antifluorite Na$_{2}$S, (110) surface, 13.9 Å film
functional: DFT-PBE
VBM depth below vacuum: 4.57 eV

GeS$_{2}$Sn [Pmc2$_{1}$], ultrathin sheet, 2 layers
functional: DFT (LDA)
remark: doubtful
VBM depth below vacuum: 5.21 eV

SSeSn [P3m1], ultrathin sheet, 2 layers
functional: HSE06@PBE
VBM depth below vacuum: 6.71 eV

β-N$_{4}$Si$_{3}$ [P6$_{3}$/m], (0001) surface, 5.8 Å film
functional: DFT-PBEsol
VBM depth below vacuum: 6.23 eV